ZrSeHCl [R3m] | HSE06+D3(BJ) | volume 17.0 Å³ per atom